compound & space group & system & functional & remark & E_surf [J/m2] \\
\hline
sodium iridium sulfide NaIrS2 & R-3m & (0001) surface, same facet, different termination & r²SCAN+rVV10 & may be polar & 1.30 \\